Simulation summary

otherwise H-covered Si(110), band of the rock of CH3 bonded to Si (mixed with the wag of SiH2 bonded to C and Si; the higher in wavenumber of 2 such; 2 modes per cell) at the reacting site after the step SiH3CH3(g) → SiH2CH3* + H* (at two bonded surface atoms (bare Si and bare Si)), 1.3 nm² cell | DFT (PBEsol) (remark: the product may have lower forms) | harmonic wavenumber (intensity-weighted mean) 827 cm-1
gaseous SiH2(NMe3), name: dihydrido(trimethylamine)silicon | binary-encounter-Bethe (BEB) theory on Hartree-Fock orbitals with an ωB97M-V threshold (remark: not checked against measurements) | total electron-impact ionization cross section at 8 eV 0.365 Å² | total electron-impact ionization cross section at 10 eV 1.31 Å² | total electron-impact ionization cross section at 12 eV 2.20 Å² | total electron-impact ionization cross section at 15 eV 3.67 Å² | total electron-impact ionization cross section at 20 eV 6.73 Å² | total electron-impact ionization cross section at 30 eV 11.2 Å²
CH3NH adsorbed on the (110) facet of Mo3Si with Si as the terminating layer | optB88-vdW//rev-vdW-DF2 (remark: the same calculation in rev-vdW-DF2 missed its lab check) | formation energy (against CH4(g), NH3(g) and H2(g)) -0.06 eV
an isolated pair of neutral S and Cd atoms, lowest electronic state found, positive if the Cd end is positive | scalar-relativistic r²SCAN | dipole moment (0.6 Å apart) 1.33 D | dipole moment (0.7 Å apart) -2.43 D | dipole moment (0.8 Å apart) -0.45 D | dipole moment (0.9 Å apart) 0.40 D | dipole moment (1 Å apart) 0.91 D | dipole moment (1.1 Å apart) 1.31 D
Sn5/Ru(0001), not reacted with the substrate | r²SCAN+rVV10 (remark: this method missed its lab check; the program warned about an electronic state) | energy of the heaped or upright form less the flat-lying form 1.43 eV
OH-terminated α-Al2O3(0001) with 15.3 bridging OH nm⁻², band of the O-H stretch of hydrogen-bonded OH bonded to two Al (one mode per cell) at the reacting site before the step O-H* + O-HfCl3* → (O)2HfCl2* + HCl (earlier: HfCl4 binds at O-H and loses Cl as HCl), computational cell 1.4 nm² in area | rev-vdW-DF2 (remark: such values missed their lab check in r2SCAN+rVV10) | harmonic wavenumber 3447 cm-1
gaseous Al2I6 in the saturated vapor over solid Al2I6, molecular crystal, space group P21/c, Z = 2 in the primitive cell | r²SCAN-D4//rev-vdW-DF2 (remark: the same calculation in rev-vdW-DF2 missed its lab check on differences between like compounds; melting and decomposition are ignored; a very soft mode may overstate the entropy and pressure) | mole fraction (at the temperature where the vapor pressure is 1 Torr) 1
Mo(110), with half a layer of O in threefold hollows (2×1), C atom (bonded to H and 2 N; C-N 1.34 Å) of intact adsorbed 1,2,4-triazole, coverage 0.89 per nm² | PBEsol ΔSCF on r²SCAN+rVV10 geometries (remark: its lab check passed, but had no case like this) | core-level C 1s binding energy (from the Fermi level, calibrated to one measured line) 285.76 eV
IrH(PF3)(a) → IrH(a) + PF3(a), IrAl(110), Al/Ir termination | optB88-vdW//rev-vdW-DF2 (remark: this method puts whole depositions too far uphill) | reaction energy (each species adsorbed separately) 0.36 eV
amorphous SiO2 with 4.1×10¹⁴ OH/cm², isopropoxodimethylaluminium adsorbed on a full inhibitor layer of bis(dimethylamino)dimethylsilane (bound by SiMe2(NMe2)2 + H* → SiC4H12N* + C2H7N; 2.1 per nm²), 1.45 nm² of surface per supercell | rev-vdW-DF2//r²SCAN+rVV10 (remark: not checked against measurements; one patch of a glass that a learned potential made; the slab has a lower form) | molecular adsorption energy (negative if bound) -1.24 eV
CH3CH2CH2CH3 adsorbed on Si-terminated CoSi2(111) | rev-vdW-DF2 (remark: this method missed its lab check on binding energies) | harmonic free energy of adsorption at 10 Pa (200 °C) 0.77 eV | harmonic free energy of adsorption at 10 Pa (300 °C) 0.99 eV | harmonic free energy of adsorption at 10 Pa (400 °C) 1.21 eV
reaction Rh(acac)(CO)2(g) + 27/2 O3(g) → Rh(s) + 7 CO2(g) + 27/2 O2(g) + 7/2 H2O(g), acac: acetylacetonate | RPBE//rev-vdW-DF2 (remark: this method missed its lab check, putting depositions too far uphill) | electronic reaction energy -48.12 eV | reaction free energy with each gas at 1 bar (200 °C) -54.23 eV | reaction free energy with each gas at 1 bar (300 °C) -55.54 eV | reaction free energy with each gas at 1 bar (400 °C) -56.83 eV